Q: What does r2SCAN+rVV10 give for polar o-phase (Pca21) HfO2(001) with IrAl(110) top and bottom contacts shorted together (8 cation planes thick, CsCl-type IrAl strained to fit the film, abrupt single-domain model, polarization counted from cubic fluorite, polarized from bottom to top, with one O moved from the film's outermost layer into the electrode at the top interface, one per 79 Å², neutral cell, planes counted from the interface that the polarization points away from) (remark: not checked against measurements)?
A: The polar cation–anion offset (out of plane, cation plane no. 2) is 0.27 Å, the polar cation–anion offset (out of plane, cation plane no. 3) is 0.29 Å, the polar cation–anion offset (out of plane, cation plane no. 4) is 0.29 Å, the polar cation–anion offset (out of plane, cation plane no. 5) is 0.30 Å, the polar cation–anion offset (out of plane, cation plane no. 6) is 0.30 Å and the polar cation–anion offset (out of plane, cation plane no. 7) is 0.31 Å.

Task: estimate the r2SCAN+rVV10 result for a polar Pca2_1 Hf0.5Zr0.5O2(001) slab between the Ti faces of two TiN(111) electrodes shorted together (8 cation planes thick, ordered alloy, rock-salt TiN strained to fit the film, abrupt single-domain model, polarization counted from cubic fluorite, polarized from bottom to top, with one added O atom between cation planes 1 and 2 from the bottom, one per 79 Å², neutral cell, planes counted from the interface that the polarization points away from) (remark: not checked against measurements; the film became distorted at an interface).
Answer: polar cation–anion offset (out of plane, cation plane no. 2) 0.26 Å, polar cation–anion offset (out of plane, cation plane no. 3) 0.20 Å, polar cation–anion offset (out of plane, cation plane no. 4) 0.22 Å, polar cation–anion offset (out of plane, cation plane no. 5) 0.22 Å, polar cation–anion offset (out of plane, cation plane no. 6) 0.22 Å and polar cation–anion offset (out of plane, cation plane no. 7) 0.14 Å

Task: estimate the r2SCAN+rVV10 result for (001)-oriented polar orthorhombic HfO2 (space group Pca2_1) between short-circuited (110)-oriented tungsten electrodes (10 cation layers thick, bcc W electrodes strained to the film, abrupt single-domain model, P relative to cubic fluorite, layers numbered from the interface P points away from) (remark: not checked against measurements).
Answer: polar cation–anion offset (out of plane, cation plane no. 2) 0.29 Å, polar cation–anion offset (out of plane, cation plane no. 3) 0.30 Å, polar cation–anion offset (out of plane, cation plane no. 4) 0.30 Å, polar cation–anion offset (out of plane, cation plane no. 5) 0.30 Å, polar cation–anion offset (out of plane, cation plane no. 6) 0.30 Å and polar cation–anion offset (out of plane, cation plane no. 7) 0.30 Å

Q: What does r2SCAN+rVV10 give for a polar Pca2_1 HfO2(001) slab between the O faces of two RuO2(100) electrodes shorted together (8 cation planes thick, rutile RuO2 strained to fit the film, abrupt single-domain model, polarization counted from cubic fluorite, polarized from bottom to top, with one O moved from the film's outermost layer into the electrode at the bottom interface, one per 79 Å², neutral cell, planes counted from the interface that the polarization points away from) (remark: not checked against measurements; an electrode reconstructed)?
A: The polar cation–anion offset (out of plane, cation plane no. 2) is 0.22 Å, the polar cation–anion offset (out of plane, cation plane no. 3) is 0.24 Å, the polar cation–anion offset (out of plane, cation plane no. 4) is 0.24 Å, the polar cation–anion offset (out of plane, cation plane no. 5) is 0.24 Å, the polar cation–anion offset (out of plane, cation plane no. 6) is 0.23 Å and the polar cation–anion offset (out of plane, cation plane no. 7) is 0.23 Å.